Computed values

[r2SCAN with HSE06 band edges] rutile TiO2 (P42/mnm), N on O's site (remark: further charges may be stable): zero-phonon line (ZPL) for electron capture at q = 0 = 2.14 eV, Franck-Condon shift dFC for capture of an electron by a center of charge 0 = 1.05 eV, average phonon energy for electron capture in charge state 0 = 60 meV, lower-bound estimate of the Huang–Rhys parameter S for electron trapping in charge state 0 = 17.4, classical barrier height Eb for radiationless electron capture at defect charge 0 = 0.28 eV, photoluminescence peak energy for radiative recombination of a conduction-band electron with the defect in charge state 0 = 1.09 eV
[r2SCAN+U+rVV10] CoSeO3·H2O (P21/c): enthalpy of formation = -1.09 eV per atom
[r2SCAN with HSE06 band edges] alpha-PbO2-type MgF2, Cl dopant on a F site: zero-phonon line (ZPL) for electron capture at q = +1 = 7.61 eV, Franck-Condon shift dFC for capture of an electron by a center of charge +1 = 1.90 eV, average phonon energy for electron capture in charge state +1 = 56 meV, lower-bound estimate of the Huang–Rhys parameter S for electron trapping in charge state +1 = 34.2, classical barrier height Eb for radiationless electron capture at defect charge +1 = 4.27 eV, photoluminescence peak energy for radiative recombination of a conduction-band electron with the defect in charge state +1 = 5.70 eV
[r2SCAN with HSE06 band edges] CuAlS2 (P-4m2), S on Al's site: no. of unpaired electrons for defect charge 0 = 1, no. of unpaired electrons for defect charge -1 = 0.00, no. of unpaired electrons for defect charge -2 = 1, no. of unpaired electrons for defect charge -3 = 0.00